Computed values

indium gallium zinc oxide (ZnInGaO4) in R3m, no. 160, In-site Gd, modeled as ordered, uncharged defects at 1E20/cm³ by PBEsol (partly with r2SCAN force constants) + T-matrix and Boltzmann transport (remark: the same calculation in r2SCAN missed its lab check; the real, disordered material conducts heat much less well) => κL (⊥ c, 300 K) 23.2 W/(m K), lattice thermal conductivity along the c axis at room temperature 15.8 W/(m K)
gallium zinc oxide (amorphous, 2 Ga per 1 Zn), O atom (bonded to 2 Ga and 1 Zn; 2.55 Å from the defect) at an O vacancy holding two H (charge 0; as two H on metals; the missing O was bonded to 2 Ga and 2 Zn; nearest metals Ga at 2.2 Å, Ga at 2.4 Å, Zn at 2.5 Å, Zn at 2.6 Å and Ga at 3.6 Å) by r2SCAN meta-GGA (remark: such values missed their lab check; a learned potential made the glass) => electric quadrupole coupling constant C_Q of the O-17 nucleus 4.84 MHz, EFG asymmetry parameter η 0.39
beryllium selenide (BeSe) in F-43m, no. 216, cleavage along the (100) plane, cleavage between adjacent Se and Be planes spaced 1.29 Å apart by r2SCAN+rVV10 on r2SCAN geometries (remark: not checked against measurements; may depend on the slab's thickness) => ideal work of separation to form two surfaces relaxed with (1×1) periodicity 5.32 J/m², rigid W_sep (both faces together, unrelaxed) 5.40 J/m²
cleavage of the Ge–Si bond by aqueous OH⁻ in the GeH(SiH3)F-SiH3 cluster model of SiGe, 3 additional explicit water molecules, 1 M etchant, associative mechanism by ωB97M-V/SMD//B3LYP-D4 (remark: this method missed its lab check) => relative electronic energy of TS2 (Ge-Si scission, separated reactants as zero) 38.2 kJ mol⁻¹, Eel(INT2, bond cleaved, new group on the center) − Eel(separated reactants) 12.0 kJ mol⁻¹, electronic energy of TS3 (H transfer) relative to the separated reactants 34.6 kJ mol⁻¹
cubic boron nitride, C–H defect pair (C_{B}–H_{i}), charge 0, C3v symmetry, atom: the defect's H, with 1 C and 1 N as neighbours by r2SCAN meta-GGA => Einstein wavenumber ν̃_E in the stiffest direction with the remaining atoms held fixed 2729 cm⁻¹, ν̃_E (intermediate-stiffness axis, all other atoms fixed) 1536 cm⁻¹, single-atom vibrational frequency in the softest direction with all other atoms frozen 1525 cm⁻¹
4H-silicon carbide, Be–Mg defect pair (Be_{Si}–Mg_{Si}), Si(h)–Si(h) pair, M = 2 μB (q = 0), M = 1 μB (q = -1), metastable at q = -1 by DD-r2SCAN (remark: the spin is unsure; such values missed their lab check) => vertical optical emission energy, conduction band to defect, charge 0 before capture 2.32 eV, E_opt (vertical), electron photoionization to the conduction band from charge -1 2.97 eV, vertical emission energy for radiative hole capture at charge state -1 0.53 eV, optical ionization energy (vertical) for hole detrapping from charge 0 1.19 eV
ordered In0.25Al0.75As in P-43m, no. 215, In-site Rh, ordered alloy by r2SCAN meta-GGA (remark: the spin is unsure) => unpaired electron number in the q = +2 state 0.0, unpaired electron number in the q = +1 state 1, unpaired electron number in the q = -1 state 3, unpaired electron number in the q = -2 state 2, m_loc(Rh), q = +1, PAW-sphere projection 0.43 μ_B, m_loc(Rh), q = -1, PAW-sphere projection 1.48 μ_B
reaction Al(CH3)3Cl* + ZrCpCl2* → Zr(CH3)CpCl2* + Al(CH3)2Cl* on Al-terminated D023-ZrAl3(110) by harmonic transition-state theory on rev-vdW-DF2 (remark: this method missed its lab check on barriers) => log10(kf/s⁻¹) at 200 °C, per site at unit coverages 0.8, log10(kf/s⁻¹) at 300 °C, per site at unit coverages 2.7, log10(kf/s⁻¹) at 400 °C, per site at unit coverages 4.1, common logarithm of the rate constant of the back reaction in s⁻¹ per site, at 300 °C and unit coverages 2.4
clean InP(110) surface after uptake of 10.9 Cl atoms/nm², surface area of 1.47 nm² per cell by HSE06//r2SCAN+rVV10 (remark: a rebuilt layer, which a real surface needn't reach; r2SCAN+rVV10 missed its lab check on level shifts) => modification-induced vacuum level shift, measured against the potential deep inside the slab 1.34 eV
SiMe3(NMe2) adsorbed on bare Ge(111), with adatoms and rest atoms (2×2), intact molecule, surface coverage 0.60 nm^-2 by rev-vdW-DF2//r2SCAN+rVV10 (remark: the same calculation in r2SCAN+rVV10 missed its lab check) => adsorption energy, defined as E(adsorbate/surface) − E(surface) − E(free adsorbate) -0.82 eV
clean rhodium (111) surface, ordered monolayer of the phosphonic acid C8H19O3P (R-PO(OH)2 → RPO3* + H2, R = octyl), grafting density 4.02 molecules/nm², 1 per simulation cell by BEEF-vdW on rev-vdW-DF2 geometries (remark: not checked against measurements) => reaction energy per molecule relative to the uncoated surface and gas-phase molecules (negative = favorable) -0.83 eV, substrate workfunction (WF) before SAM deposition 5.36 eV
α-Al2O3 in R-3c, Mo on Al's site, net spin 2 μB at charge +1 and 3 μB at charge 0 by HISS (remark: such values missed their lab check) => Franck–Condon energy EFC in final charge state +1, from the ground-state geometry of initial charge state 0 1.16 eV, Huang–Rhys S of the final charge state +1 after a vertical transition at the geometry of charge state 0 12, effective phonon frequency ħΩ for charge state +1 in the +1/0 configuration coordinate diagram 88 meV, Franck–Condon energy EFC in final charge state 0, from the ground-state geometry of initial charge state +1 1.18 eV, Huang–Rhys S of the final charge state 0 after a vertical transition at the geometry of charge state +1 13, effective phonon frequency ħΩ for charge state 0 in the +1/0 configuration coordinate diagram 87 meV
the gas-phase ligand exchange MoO2Cl2 + Ga(CH3)3 → MoO2(CH3)Cl + Ga(CH3)2Cl by r2SCAN-D4//ωB97X-D3(BJ) (remark: not checked against measurements) => reaction enthalpy ΔHr (298 K) -26.6 kJ mol⁻¹
the gas-phase oxidative addition Ir(acac)(cod) + N2H4 → Ir(acac)(NH2)2(cod), acac: acetylacetonate, cod: 1,5-cyclooctadiene by ωB97M-V//ωB97X-D3(BJ) (remark: this method missed its lab check on activation energies; spin-contaminated) => enthalpy barrier at 298 K with respect to the free reactants on the singlet potential energy surface 182.2 kJ mol⁻¹
a-InGaZnO (In:Ga:Zn = 4:1:1), O atom (bonded to 4 In; to 3 In without the defect; 3.79 Å from the defect) at interstitial H (charge -1; as a hydroxyl; nearest metals Zn at 2.5 Å, In at 2.5 Å, In at 2.7 Å, In at 2.8 Å and In at 3.0 Å) by HSE06 on r2SCAN geometries (remark: such values missed their lab check; a learned potential made the glass; metals trap two of the electrons, and in HSE06 such forms are almost never as stable as charge +1; includes a lasting rearrangement of the glass) => electric quadrupole coupling constant C_Q of the O-17 nucleus -2.64 MHz
wurtzite AlN in P63mc, interstitial N next to interstitial N, charge -1, spin 1/2, about C1 symmetry, nucleus: Al with 4 N at 1.80 to 1.86 Å, 2.58 Å from the atom with the most spin by HSE06 hybrid DFT (remark: the isotropic part lacks core polarization) => smallest-magnitude principal value of the ²⁷Al hyperfine tensor 24.1 MHz, principal ²⁷Al hyperfine coupling of second-largest magnitude 24.8 MHz, largest-magnitude principal value of the ²⁷Al hyperfine tensor 33.0 MHz
initially bare Ru(10-10), after adsorbing 26.2 F per nm², removal of one surface atom as RuF5(g), 0.92 nm² cell by RPBE//r2SCAN+rVV10 (remark: not checked against measurements; a rebuilt layer, which a real surface needn't reach; an upper bound; its electronic state is in doubt) => E_removal (easiest site found, any ligands from the surface) 0.54 eV
C on Si's site near the interface of nitrided SiO2 on the polar faces of 4H-SiC, 0.9 Å into the amorphous SiO2 from interface 2, the C face, (000-1), of 4H-SiC against nitrided SiO2, at a site bonded to 1 C + 3 O by HSE06 hybrid DFT (remark: one site in one model; includes a wider rearrangement of the stack; its depth differs with its charge; this method missed its lab check) => effective U for charge state 0 5.02 eV, effective U for charge state -1 -2.01 eV
interstitial H in amorphous In-Ge oxide (In:Ge = 5:1), 155-atom sample no. 5 by DD-PBE0 (remark: a learned potential made the glass; not checked against measurements) => (+1/-1) transition level below the conduction band minimum (most stable site for each charge state, hydride only for charge -1) -0.84 eV, energy separation EC − ET for the +1/-1 transition between the lowest-energy sites of the two charge states -0.41 eV
rhombohedral lanthanum aluminate, P_{i} migration, path: the lowest for long-range travel, charge -1 by r2SCAN meta-GGA (remark: rough, as the host's stress is far from linear; depends on the cell's size; a rival form or path lies close; not checked against measurements) => minimum eigenvalue of ΔPij = Pij(saddle) − ⟨Pij(ground state)⟩, averaged over orientations, P being the elastic dipole tensor (positive for expansion) -0.2 eV, intermediate principal value of the saddle-point elastic dipole tensor relative to the orientation-averaged ground state (positive = expansive) 6.6 eV, highest principal value of the activation elastic dipole tensor (saddle point minus orientation-averaged ground state, positive for expansion) 16.3 eV
m-hafnium oxide, Mg–S defect pair (Mg_{Hf}–S_{O}), charge state 0, at the O site coordinated by 3 Hf at 2.04–2.14 Å by r2SCAN meta-GGA => 2-atom average QTAIM charge for the lower-valued of 2 kinds of O site 3.2 Å from the defect centre -1.35 e, q_Bader(O) for one atom 3.2 Å from the defect center (higher of 2 distinct values at this distance) -1.30 e, O Bader charge (one atom, 3.3 Å from the defect center) -1.31 e, Hf Bader charge (one atom, 3.4 Å from the defect center) 2.60 e, O Bader charge (one atom, 3.4 Å from the defect center) -1.28 e, O Bader charge (one atom, 3.6 Å from the defect center) -1.38 e
V_As+2H defect near the interface of Al2O3 on In0.5Ga0.5As(001) with an As-terminated surface, at a depth of 1.1 Å in In0.5Ga0.5As, measured from interface 1 between its upper As-terminated (001) face and Al2O3 by HSE06 hybrid DFT (remark: one site in one model; this method missed its lab check) => Fermi contact coupling of 115In at the atom carrying the most spin, charge state 0 4622.5 MHz
Ir(111) with a quarter monolayer of O adsorbed at fcc hollows in a (2×2) pattern, surface Ir atom (bonded to 9 Ir, and to C of the adsorbate; 1.1 Å below the adsorbate-free surface's top heavy atom) beside reacted Co(CO)3(NO) (split into C2CoNO3 (on Ir) and CO (on Ir and O)), θ = 0.98 nm⁻² by r2SCAN ΔSCF on r2SCAN+rVV10 geometries (remark: its lab check passed, but had no case like this; other products may be lower) => Ir 4f7/2 core-level binding energy (CLBE, Fermi-level reference, aligned to one measured peak) 60.75 eV, EB(Ir 4f7/2) − EB(substrate Ir 4f7/2) -0.06 eV, initial-state Ir 4f7/2 chemical shift referenced to the substrate signal -0.27 eV, final-state (screening) contribution to the Ir 4f7/2 binding energy shift from the substrate line 0.21 eV
the aqueous cleavage of the In-As bond of In(OH)2(H2O)-AsH2 (a cluster model of InAs) by water, 6 further explicit waters, in pure water, hydrolysis by r2SCAN-D4/SMD//B3LYP-D4 (remark: this method missed its lab check; the change with temperature is unreliable; the metal has fewer neighbors than in many solids, so may react far more easily than its film; the metal may hold too few waters; ωB97M-V's barriers on metals are below measured ones) => log10 of the Eyring rate constant per bond (s⁻¹) in pure water at 80 °C -0.9, log10 of the Eyring rate constant per bond (s⁻¹) in pure water at 160 °C 1.5